Calculated properties

Compound  Symmetry  Functional  Formation energy [eV/atom]
cubic Laves phase Ni2Ce  -  PBE  -0.37
VBO4  I-4  r²SCAN+rVV10  -2.50
KBiClF6  Cm  r2SCAN  -2.12
FeTi4Si3  I4/mcm, No. 140  r2SCAN  -0.71